DFT results

otherwise H-covered Ge(001)-2×1, reaction GeH4(g) → GeH3* + H* (dissociative adsorption) at the two atoms of one dimer (bare Ge and bare Ge), 2.56 nm² cell
functional: HSE06-D3(BJ)//r²SCAN+rVV10 with a ωB97M-V cluster correction
remark: r2SCAN+rVV10 missed its lab check on barriers
ΔE‡ (from the adsorbed state): 0.84 eV
saddle-point energy relative to the separated reactants: 0.40 eV
Ea,rev: 2.34 eV
overall kinetic barrier (largest cumulative energy climb between any state and a later one): 0.84 eV

clean GaN(10-10) surface under −3.0% in-plane strain, reaction NH3(g) → NH2* + H* (dissociative adsorption; NH2 goes to the Ga atom and H to the N atom) at two bonded surface atoms (bare Ga and bare N), A = 1.24 nm² per surface cell
functional: rev-vdW-DF2//r²SCAN+rVV10
remark: r2SCAN+rVV10 missed its lab check on barriers
ΔE‡ (from the adsorbed state): 0.92 eV
saddle-point energy relative to the separated reactants: -0.69 eV
Ea,rev: 1.65 eV

β-Si3N4(0001) with 6.0 Si-H and 6.0 NH per nm², reaction Si-H* + SiMe3(NMe2) → Si-SiMe3* + HNMe2 (SiMe3(NMe2) = (dimethylamino)trimethylsilane), 1.50 nm² cell
functional: rev-vdW-DF2//r²SCAN+rVV10
remark: r2SCAN+rVV10 missed its lab check on barriers
barrier height measured from the adsorbed state: 2.21 eV
ETS − E(separated reactants): 1.68 eV

clean MgO(100), etch step CF3I(g) → CF3 (on 2 Mg and 1 O) + I (on 2 Mg) (CF3I breaking its C-I bond), simulation cell of 1.41 nm²
functional: HSE06-D3(BJ)//r²SCAN+rVV10
remark: not checked against measurements; a lower path may exist
barrier height ΔE‡ above the adsorbed pre-reaction complex: 2.44 eV
relative TS energy (separated reactants = 0): 1.89 eV
Ea,rev: 3.75 eV
Ea,overall (largest value of later-state energy minus earlier-state energy): 2.44 eV

amorphous-phase SrTiO3, reaction Ti-O + H2O → Ti-OH + H-O of one molecule with one Ti-O bond, single representative site, bond length 1.83 Å, nearest neighbors 5 O for the attacked Ti and 2 Ti and 2 Sr for the leaving O, whose other bonds lie at 90°, 94° and 129° to the breaking bond
functional: r²SCAN+rVV10
remark: barely checked against measurements; a learned potential made the glass; other bonds change too; probably about 0.2 eV too low, to judge by coupled cluster on molecules; the search is unsure in glasses with a metal; includes the molecule's move from another atom, where it may react more easily; the attacked bond doesn't fully break
reaction barrier measured from the molecule's most stable state beside the bond: 0.97 eV

bare monoclinic HfO2(-111), etch step CH3Cl(g) → CH3 (on 1 O) + Cl (on 1 Hf) (CH3Cl breaking its C-Cl bond), 1.31 nm² cell
functional: RPBE//r²SCAN+rVV10
remark: not checked against measurements
barrier height measured from the adsorbed state: 1.41 eV
transition-state energy vs. reactants at infinite separation: 1.51 eV
reverse reaction barrier: 2.23 eV
overall barrier height, max(Ej − Ei) for state j after state i: 1.51 eV

Si(111) covered by 1 ML H (one per top Si atom), etch step (*Si)3SiF + HF(g) → (*Si)2SiF2 + *SiH (HF breaking the Si-Si back bond), surface area of 1.15 nm² per cell
functional: ωB97M-V//r²SCAN+rVV10
remark: r2SCAN+rVV10 missed its lab check on barriers
barrier height measured from the adsorbed state: 2.00 eV
transition-state energy vs. reactants at infinite separation: 1.73 eV
reverse reaction barrier: 2.39 eV

amorphous-phase Al2SiO5, reaction Al-O + H2O → Al-OH + H-O of one molecule with one Al-O bond, one typical site with d(Al–O) = 1.87 Å, CN(attacked Al) = 5 O, CN(leaving O) = 4 Al, ∠Al–O–Al = 84°, 123° and 138° to this bond
functional: r²SCAN+rVV10
remark: barely checked against measurements; a learned potential made the glass; other bonds change too; probably about 0.2 eV too low, to judge by coupled cluster on molecules; the search is unsure in glasses with a metal; the highest of 2 saddles; includes the molecule's move from another atom, where it may react more easily
reaction barrier measured from the molecule's most stable state beside the bond: 2.17 eV

H-terminated Si0.5Ge0.5(100)-(2×1) with one H per dimer atom, etch step (*GeH)(*Si)2SiF + HF(g) + H2O(g) → (*GeH)(*Si)SiF2 + *SiH + H2O(g) (HF breaking the Si-Si back bond, with H2O as the proton's relay), Si site, nearest neighbors before the step: F 1.62 Å, Si 2.35 Å, Si 2.36 Å, Ge 2.46 Å, bond broken: 2.36 Å, cell area: 1.22 nm²
functional: r²SCAN+rVV10
remark: this method missed its lab check on barriers; one random arrangement of the alloy
barrier height ΔE‡ above the adsorbed pre-reaction complex: 1.16 eV
relative TS energy (separated reactants = 0): 0.22 eV
backward barrier from the surface-bound products: 1.55 eV

α-cristobalite SiO2(101) with 4.9 single silanols per nm², reaction Mo(CO)6 → Mo(CO)5* + CO (neutral ligand's displacement), 1.63 nm² cell
functional: RPBE//r²SCAN+rVV10
remark: not checked against measurements
ΔE‡ (from the adsorbed state): 1.49 eV
saddle-point energy relative to the separated reactants: 1.80 eV
backward barrier from the adsorbed products: 0.50 eV
overall energy barrier including desorption (largest rise from any state to a later one): 1.80 eV

clean molybdenum (110) surface, reaction Si(nBu)(OH)3 → C4H11O3Si* + H* (by O-H scission; Si(nBu)(OH)3 = butyltrihydroxysilane), A = 1.12 nm² per cell
functional: rev-vdW-DF2//r²SCAN+rVV10
remark: r2SCAN+rVV10 missed its lab check on barriers
barrier height measured from the adsorbed state: 0.44 eV
ETS − E(separated reactants): -1.30 eV

disordered RuO2 layer on Ru(0001), with 3.8 OH per nm² (a model of ruthenium's native oxide), reaction Ru(tmm)(CO)3 → Ru(tmm)(CO)2* + CO (Ru(tmm)(CO)3 = tricarbonyl(trimethylenemethane)ruthenium), A = 1.57 nm² per cell
functional: r²SCAN+rVV10
remark: this method missed its lab check on barriers; includes a change of the surface's moments; one patch of a glass that a learned potential made; other bonds change too; the adsorbed molecule has a nearly broken bond
barrier height measured from the adsorbed state: 1.46 eV

hydroxylated m-ZrO2(-111) with 4.5 bridging OH groups per nm², reaction O-Zr(C5H5)(NMe2)2* + H2O → O-Zr(C5H5)(NMe2)(OH)* + HNMe2 (co-reactant's ligand exchange; following O-H* + ZrCp(NMe2)3 → O-Zr(C5H5)(NMe2)2* + HNMe2; the grafted Zr is bonded to two O of the surface), A = 1.33 nm² per surface cell
functional: RPBE//r²SCAN+rVV10
remark: r2SCAN+rVV10 missed its lab check on barriers; a higher saddle may lie on the way; the barrier may be largely the molecule's release from another site
ΔE‡ (from the adsorbed state): 1.60 eV
saddle-point energy relative to the separated reactants: 1.14 eV
backward barrier from the adsorbed products: 1.00 eV

amorphous HfAl2O5, reaction Hf-O + H2O → Hf-OH + H-O of one molecule with one Hf-O bond, at one 2.07 Å bond picked for a low transition state, with the attacked Hf bonded to 7 O, and the leaving O to 2 Al and 1 Hf at angles of 103° and 104° to the bond
functional: r²SCAN+rVV10
remark: barely checked against measurements; a learned potential made the glass; other bonds change too; probably about 0.2 eV too low, to judge by coupled cluster on molecules; the search is unsure in glasses with a metal; the attacked bond doesn't fully break
reaction barrier measured from the molecule's most stable state beside the bond: 0.42 eV

otherwise H-terminated 4H-SiC(000-1), reaction C2H4(g) → C2H4* (addition to dangling bonds; one C atom bonds to the bare site) at a bare C atom, co-adsorbed H on an adjacent C, slab supercell with 0.98 nm² surface area per side
functional: ωB97M-V//r²SCAN+rVV10
remark: r2SCAN+rVV10 missed its lab check on barriers
ΔE‡ (from the adsorbed state): 0.21 eV
saddle-point energy relative to the separated reactants: -0.03 eV
Ea,rev: 0.92 eV
overall kinetic barrier (largest cumulative energy climb between any state and a later one): 0.21 eV

clean Si0.75Ge0.25(001)-2×1, reaction PH3(g) → PH2* + H* (dissociative adsorption) at the two atoms of one dimer (bare Si and bare Si), 2.41 nm² cell
functional: RPBE//r²SCAN+rVV10
remark: r2SCAN+rVV10 missed its lab check on barriers; one random arrangement of the alloy
ΔE‡ (from the adsorbed state): 0.80 eV
saddle-point energy relative to the separated reactants: 0.02 eV
Ea,rev: 1.72 eV